First-principles data

bixbyite indium(III) oxide (space group Ia-3, no. 206), Si_In center, In site with S₆ symmetry, charge state +1, free-carrier scattering neglected, defect concentration 1 × 10²⁰ cm⁻³ / HSE06 (partly with r2SCAN force constants) + T-matrix and Boltzmann transport (remark: the same calculation in r2SCAN missed its lab check on dopants that give free carriers) / lattice thermal conductivity κL at 300 K in the mass-only approximation for defect scattering 12.3 W m⁻¹ K⁻¹
zinc-blende gallium(III) phosphide, W_Ga center, 1E20 defects/cc, defect charge -1, free-carrier scattering off / HSE06 (partly with r2SCAN force constants) + T-matrix and Boltzmann transport (remark: the same calculation in r2SCAN missed its lab check on dopants that give free carriers; from a small supercell, whose images affect the defect strongly) / lattice thermal conductivity κL at 300 K in the mass-only approximation for defect scattering 39.0 W m⁻¹ K⁻¹
monoclinic gallium(III) oxide, Sb_Ga center, Ga(oct) site, charge state 0, [defect] = 1 × 10²⁰ cm⁻³, axes labelled so that b < c < a / HSE06 (partly with r2SCAN force constants) + T-matrix and Boltzmann transport (remark: the same calculation in r2SCAN missed its lab check) / lattice contribution to the thermal conductivity parallel to a at 300 K 9.43 W m⁻¹ K⁻¹ / κL along b at 300 K 15.3 W m⁻¹ K⁻¹ / lattice thermal conductivity perpendicular to the ab plane at 300 K 12.8 W m⁻¹ K⁻¹
4H-silicon carbide, Ag_C center, 4H, hexagonal carbon site, +3 charge state, defect density 1e20 cm⁻³, electron-phonon scattering neglected, isotropic average / r2SCAN + T-matrix and Boltzmann transport (remark: this method missed its lab check on dopants that give free carriers; the defect's scattering is probably a little low) / κL (300 K, boundary MFP 20 nm) 24.3 W m⁻¹ K⁻¹ / κL (300 K, boundary MFP 100 nm) 52.9 W m⁻¹ K⁻¹ / κL (300 K, boundary MFP 1000 nm) 95.8 W m⁻¹ K⁻¹
rutile GeO2 (space group P42/mnm), Al on Ge's site, charge -1, no free-carrier scattering, 1e20 defects/cm³, averaged over directions / PBEsol (partly with r2SCAN force constants) + T-matrix and Boltzmann transport (remark: the same calculation in r2SCAN missed its lab check on dopants that give free carriers) / lattice thermal conductivity κL at 300 K in the mass-only approximation for defect scattering 42.3 W m⁻¹ K⁻¹
GaAs, Br replacing As, charge state +2, free-carrier scattering neglected, defect concentration 1 × 10²⁰ cm⁻³ / PBEsol (partly with r2SCAN force constants) + T-matrix and Boltzmann transport (remark: the same calculation in r2SCAN missed its lab check on dopants that give free carriers) / lattice thermal conductivity κL at 300 K in the mass-only approximation for defect scattering 35.9 W m⁻¹ K⁻¹
baddeleyite-type hafnia, B_Hf center, charge -1, B relaxed off the site, like an interstitial beside a vacancy, no free-carrier scattering, 1e20 defects/cm³, axes a < b < c / PBEsol (partly with r2SCAN force constants) + T-matrix and Boltzmann transport (remark: the same calculation in r2SCAN missed its lab check on dopants that give free carriers; the defect's scattering is probably a little low; the host's anharmonic force constants fit less well than usual) / lattice contribution to the thermal conductivity parallel to a at 300 K 9.78 W m⁻¹ K⁻¹ / κL along b at 300 K 11.0 W m⁻¹ K⁻¹ / lattice thermal conductivity perpendicular to the ab plane at 300 K 8.60 W m⁻¹ K⁻¹
diamond-cubic germanium (space group Fd-3m, no. 227), Mo_Ge center, charge q = 0, 2S = 2 / r2SCAN + T-matrix and Boltzmann transport (remark: this method missed its lab check; leaves out scattering by the defect's spin or reorientation) / κL at 300 K with 1 × 10¹⁷ defects/cm³ 60.3 W m⁻¹ K⁻¹ / phononic thermal conductivity at 300 K with 1 × 10¹⁸ defects per cubic centimeter 59.9 W m⁻¹ K⁻¹ / κL at 300 K with 1 × 10¹⁹ defects/cm³ 56.0 W m⁻¹ K⁻¹ / phonon thermal conductivity at 300 K and a defect density of 1 × 10²⁰ cm⁻³ 41.1 W m⁻¹ K⁻¹ / κ_lat(300 K) at a defect concentration of 1×10²¹ cm⁻³ 19.6 W m⁻¹ K⁻¹
zinc-blende boron phosphide, Crᵢ center, neutral charge state / HSE06 (partly with r2SCAN force constants) + T-matrix and Boltzmann transport (remark: the same calculation in r2SCAN missed its lab check; from a small supercell, whose images affect the defect strongly) / κL at 300 K with 1 × 10¹⁷ defects/cm³ 533 W m⁻¹ K⁻¹ / phononic thermal conductivity at 300 K with 1 × 10¹⁸ defects per cubic centimeter 513 W m⁻¹ K⁻¹ / κL at 300 K with 1 × 10¹⁹ defects/cm³ 395 W m⁻¹ K⁻¹ / phonon thermal conductivity at 300 K and a defect density of 1 × 10²⁰ cm⁻³ 186 W m⁻¹ K⁻¹ / κ_lat(300 K) at a defect concentration of 1×10²¹ cm⁻³ 65.8 W m⁻¹ K⁻¹
C (space group Fd-3m), Te on C's site, charge +2, no free-carrier scattering / PBEsol (partly with r2SCAN force constants) + T-matrix and Boltzmann transport (remark: the same calculation in r2SCAN missed its lab check on dopants that give free carriers; rough, as it's largely extrapolated to long waves; from a small supercell, whose images affect the defect strongly) / κ_lat(300 K) at a defect concentration of 1×10²¹ cm⁻³ 109 W m⁻¹ K⁻¹
β-Si3N4 (space group P63/m), H on N's site, 2c (on the threefold axis) N site, neutral, H relaxed off the site, averaged over directions / PBEsol (partly with r2SCAN force constants) + T-matrix and Boltzmann transport (remark: the same calculation in r2SCAN missed its lab check; this method makes the pure crystal's conductivity far too high; rough, as an atom is too loosely held to be harmonic) / κL at 300 K with 1 × 10¹⁷ defects/cm³ 162 W m⁻¹ K⁻¹ / phononic thermal conductivity at 300 K with 1 × 10¹⁸ defects per cubic centimeter 158 W m⁻¹ K⁻¹ / κL at 300 K with 1 × 10¹⁹ defects/cm³ 131 W m⁻¹ K⁻¹ / phonon thermal conductivity at 300 K and a defect density of 1 × 10²⁰ cm⁻³ 62.8 W m⁻¹ K⁻¹
indium gallium zinc oxide (ZnInGaO₄) (space group R3m, no. 160), Ca_In center, modeled as ordered, net charge -1 per defect, ignoring phonon scattering by free carriers, mean over all directions / r2SCAN + T-matrix and Boltzmann transport (remark: this method missed its lab check on dopants that give free carriers; the defect's scattering is probably a little low; the real, disordered material conducts heat much less well) / κL at 300 K with 1 × 10¹⁷ defects/cm³ 24.8 W m⁻¹ K⁻¹ / phononic thermal conductivity at 300 K with 1 × 10¹⁸ defects per cubic centimeter 24.7 W m⁻¹ K⁻¹ / κL at 300 K with 1 × 10¹⁹ defects/cm³ 24.5 W m⁻¹ K⁻¹ / phonon thermal conductivity at 300 K and a defect density of 1 × 10²⁰ cm⁻³ 23.0 W m⁻¹ K⁻¹ / κ_lat(300 K) at a defect concentration of 1×10²¹ cm⁻³ 16.4 W m⁻¹ K⁻¹
alpha-Al2O3 (space group R-3c), Sr on Al's site, charge -1, Sr relaxed off the site, no free-carrier scattering, 1e20 defects/cm³ / PBEsol (partly with r2SCAN force constants) + T-matrix and Boltzmann transport (remark: the same calculation in r2SCAN missed its lab check on dopants that give free carriers; the defect's scattering is probably a little low) / κL (⊥ c, 300 K) 26.0 W m⁻¹ K⁻¹ / κL ∥ c at 300 K 25.9 W m⁻¹ K⁻¹
monoclinic zirconium dioxide, H_O center, O site with CN = 3, q = +1, defect conc. 1E20/cm3, excl. free-carrier scattering, direction-averaged / HSE06 (partly with r2SCAN force constants) + T-matrix and Boltzmann transport (remark: the same calculation in r2SCAN missed its lab check on dopants that give free carriers; the host's anharmonic force constants fit less well than usual) / lattice thermal conductivity κL at 300 K in the mass-only approximation for defect scattering 11.0 W m⁻¹ K⁻¹
wurtzite aluminum nitride (space group P6₃mc, no. 186), Ir_Al center, q = +2, defect density 1×10²⁰ cm⁻³, without phonon-carrier scattering, orientational average / HSE06 (partly with r2SCAN force constants) + T-matrix and Boltzmann transport (remark: the same calculation in r2SCAN missed its lab check on dopants that give free carriers; the defect's scattering is probably a little low; from a small supercell, whose images affect the defect strongly) / phonon thermal conductivity at 300 K with defect-induced force-constant changes but no mass difference 195 W m⁻¹ K⁻¹
wurtzite BeO (space group P63mc), Li on Be's site, charge -1, no free-carrier scattering, 1e20 defects/cm³, averaged over directions / HSE06 (partly with r2SCAN force constants) + T-matrix and Boltzmann transport (remark: the same calculation in r2SCAN missed its lab check on dopants that give free carriers; the defect's scattering is probably a little low) / phonon thermal conductivity at 300 K with defect-induced force-constant changes but no mass difference 239 W m⁻¹ K⁻¹